clean α-Al2O3(0001), surface Al atom (bonded to 3 O, and to Cl of the adsorbate; 0.3 Å above the adsorbate-free surface's top heavy atom; one of 3 alike) beside intact adsorbed NbCl5, coverage 0.73 per nm²; HSE06 ΔSCF on r2SCAN+rVV10 geometries (remark: its lab check passed, but had no case like this; its calibration, in a metal, may not carry over; at best metastable, as a reacted form is lower); Al 2p3/2 core-level binding energy (CLBE, from the surface's pre-adsorption vacuum level, aligned to one measured peak): 78.84 eV
(0001)-oriented AlN with three-quarters of a monolayer of fluorine atoms, referenced to the topmost aluminum layer, surface Al atom (bonded to 3 N, and to O of the adsorbate; 1.9 Å below the adsorbate-free surface's top heavy atom; one of 2 alike) beside intact adsorbed acetic acid, coverage 1.00 per nm²; r2SCAN ΔSCF on r2SCAN+rVV10 geometries (remark: its lab check passed, but had no case like this; the slab has an unscreened polarization field; the slab's own field lowers the top's lines by roughly 0.55 eV against the substrate's; its calibration, in a metal, may not carry over; a bond of the surface opens); Al 2p3/2 core-level binding energy (CLBE, from the surface's pre-adsorption vacuum level, aligned to one measured peak): 80.47 eV
clean silicon (111) surface with its 2×2 adatom–rest-atom reconstruction, Al atom (in CH3AlCl; bonded to C and Cl, and to 2 Si of the surface) of reacted AlMe2Cl (split into CH3AlCl (on Si) and CH3 (on Si)), coverage 0.65 per nm²; HSE06 ΔSCF on r2SCAN+rVV10 geometries (remark: its lab check passed, but had no case like this; the real surface's full reconstruction is left out; its calibration, in a metal, may not carry over; other products may be lower); Al 2p3/2 core-level binding energy (CLBE, from the surface's pre-adsorption vacuum level, aligned to one measured peak): 78.17 eV
Al(111) (clean surface), surface Al atom (bonded to 6 Al, and to C of the adsorbate; 0.6 Å above the adsorbate-free surface's top heavy atom) beside the adsorbed product of the step GaMe3 → GaMe2* + Me*, coverage 0.91 per nm²; RPBE ΔSCF on r2SCAN+rVV10 geometries (remark: its lab check passed, but had no case like this; the product may have lower forms); Al 2p3/2 BE (vs. EF, one-point calibration to experiment): 72.61 eV; binding energy offset of the aluminum 2p3/2 photoemission peak from the substrate's own peak: -0.04 eV
F/a-SiO2 at 4.1 F atoms nm⁻², Al atom (bonded to 2 C and Cl, and to F of the surface) of intact adsorbed AlMe2Cl, coverage 0.69 per nm²; PBEsol ΔSCF on r2SCAN+rVV10 geometries (remark: its lab check passed, but had no case like this; one small patch, and a learned potential made the glass; the surface is metastable, as it has a lower form; its calibration, in a metal, may not carry over; at best metastable, as a reacted form is lower); Al 2p3/2 core-level binding energy (CLBE, from the surface's pre-adsorption vacuum level, aligned to one measured peak): 79.44 eV
Ta(110) (clean surface), Al atom (in C5H12AlO; bonded to O and 2 C, and to 2 Ta of the surface) of reacted AlMe2(OiPr) (split into C5H12AlO (on Ta) and H (on Ta)), coverage 0.81 per nm²; PBEsol ΔSCF on r2SCAN+rVV10 geometries (remark: its lab check passed, but had no case like this; its calibration, in a metal, may not carry over; other products may be lower); Al 2p3/2 BE (vs. EF, one-point calibration to experiment): 72.87 eV
bare Rh(111), Al atom (in C2H6Al; bonded to 2 C, and to 3 Rh of the surface) of the adsorbed product of the step AlMe3 → AlMe2* + Me*, coverage 1.01 per nm²; RPBE ΔSCF on r2SCAN+rVV10 geometries (remark: its lab check passed, but had no case like this; its calibration, in a metal, may not carry over; the product may have lower forms); Al 2p3/2 BE (vs. EF, one-point calibration to experiment): 72.60 eV
pristine anatase TiO2(101), Al atom (bonded to 2 C and Cl, and to O of the surface) of intact adsorbed AlMe2Cl, coverage 0.86 per nm²; PBEsol ΔSCF on r2SCAN+rVV10 geometries (remark: its lab check passed, but had no case like this; its calibration, in a metal, may not carry over); Al 2p3/2 core-level binding energy (CLBE, from the surface's pre-adsorption vacuum level, aligned to one measured peak): 78.23 eV